{"formula": "La₃Rh₂Ir", "sg": "C2/m", "xc": "r²SCAN", "La 5d electron count per atom (filled states)": 2.1, "normalized first moment of the occupied La 5d projected density of states about EF [eV]": -2.38, "La 4f electron count per atom (filled states)": 0.2, "normalized first moment of the occupied La 4f projected density of states about EF [eV]": -2.02, "Rh 4d electron count per atom (filled states)": 8.4, "normalized first moment of the occupied Rh 4d projected density of states about EF [eV]": -2.23}
{"formula": "V₂Ru", "sg": "I4/mmm", "xc": "r²SCAN", "V 3d PDOS at EF (states/eV/V atom)": 0.81, "Ru 4d PDOS at EF (states/eV/Ru atom)": 0.26}
{"formula": "Sr₂Au₄Zn₃Si", "sg": "P4̄m2", "xc": "r²SCAN", "DOS at the Fermi level (SOC included) [per eV per atom]": 0.31}
{"formula": "NdIrSi3", "sg": "I4mm", "xc": "r²SCAN", "incompressibility [GPa]": 135}
{"formula": "Tl₃SrNi₂F₉", "sg": "P3̄m1", "xc": "r2SCAN+U", "average partial charge on thallium by Bader partitioning [e]": 0.87, "average partial charge on strontium by Bader partitioning [e]": 1.70, "average partial charge on nickel by Bader partitioning [e]": 1.49, "average partial charge on fluorine by Bader partitioning [e]": -0.81}
{"formula": "Y₃Au₂In₉", "sg": "Immm", "xc": "r²SCAN", "Y 4d electron count per atom (filled states)": 2.1, "normalized first moment of the occupied Y 4d projected density of states about EF [eV]": -2.14, "Au 5d electron count per atom (filled states)": 9.6, "normalized first moment of the occupied Au 5d projected density of states about EF [eV]": -5.26, "In 5s electron count per atom (filled states)": 1.1, "normalized first moment of the occupied In 5s projected density of states about EF [eV]": -6.14}
{"formula": "LiBaLaSe₃", "sg": "Cmcm", "xc": "HSE", "calculated electronic band gap [eV]": 2.45}
{"formula": "TlAgSnF₆", "sg": "P312", "xc": "r²SCAN", "mean Bader basin volume V_Bader of Tl [Å³]": 32.4, "mean Bader basin volume V_Bader of Ag [Å³]": 21.7, "mean Bader basin volume V_Bader of Sn [Å³]": 9.4, "mean Bader basin volume V_Bader of F [Å³]": 17.0}
{"formula": "PdAuV2S4", "sg": "P-3m1", "xc": "r²SCAN", "incompressibility K [GPa]": 67.9}
{"formula": "CrRu₃", "sg": "P6₃/mmc", "xc": "r²SCAN", "ħω_p (intraband, unscreened) [eV]": 5.15, "minimum unscreened plasma energy over polarizations [eV]": 4.72, "lowest bulk plasmon energy [eV]": 10.53, "solar absorptance αs (opaque) [%]": 32, "visible light transmission (VLT) through a 10 nm film [%]": 6, "spectral width of the hyperbolic regime [eV]": 0.00}
{"formula": "Na2NpCl5", "sg": "Cmcm", "xc": "r2SCAN+rVV10", "saturation magnetic polarisation Js [T]": 0.19}
{"formula": "CePaSe3", "sg": "Pnma", "xc": "r2SCAN+rVV10", "atomic volume [Å3/atom]": 26.2}